Simulation summary

At the r2SCAN+rVV10 level, a surface O atom (bonded to Zr, and to Zr of the adsorbate; accepting an H bond from O; 0.4 Å above the adsorbate-free surface's top heavy atom) beside the adsorbed product of the step O-Zr(NMe2)3* → O-Zr(NMe2)(NMeCH2)* + HNMe2 (earlier: Zr(NMe2)4 binds at O-H and loses NMe2 as HNMe2) on OH-terminated m-ZrO2(-111) (4.5 bridging OH nm⁻²) (adsorbed at an areal density of 0.75/nm²) (remark: the product may have lower forms) shows a bond length O-Zr of 2.07 Å, a bond length O-Zr (to the adsorbate) of 1.93 Å and a hydrogen-bond length from H to its acceptor (accepted from O) of 2.16 Å.